DFT results

When hexagonal NiCo$_5$Ge$_3$ (P6$_3$/mcm) is calculated with PBEsol+DMFT, the calculated electronic band gap is 0.00 eV.

We ran DFT-HSE06 on rhombohedral Ni$_2$AuAl$_4$ (R$\bar{3}$m) (on the lattice of Ni2CuAl4) and found that its calculated electronic band gap is 0.00 eV.